According to r2SCAN+rVV10, a parallel bilayer of MoSi2N4 with its upper layer shifted 5/12 of the cell's long diagonal from AbBcBbA AbBcBbA stacking (under a vertical pressure of 4 GPa, sites lettered from the bottom, anions in capitals, AbBcBbA BcCaCcB is at 1/3) (remark: not checked against measurements) has an energy (enthalpy) relative to AbBcBbA BcCaCcB stacking of 13.92 meV per unit cell, a van der Waals gap (distance between facing atomic planes) of 2.776 Å and an out-of-plane potential difference (top minus bottom, in vacuum) of 164.3 mV.